Calculated properties

Formula; Symmetry; System; Theory; Remark; Computed band gap [eV]
LuHCl; R-3m; ultrathin sheet, 3 ML; HSE06+D3(BJ); -; 0.00
HgMnRb2Cl6; R-3; (11-20) surface plane, 10.9-Å-thick slab; HSE12s; not the ground state; 3.70
W2Mo3S9Se; Cm; -; HSE06+D3(BJ); -; 1.46
Rb; -; film, in (001) orientation,, approximately 11 Å thick; LDA; -; 0.00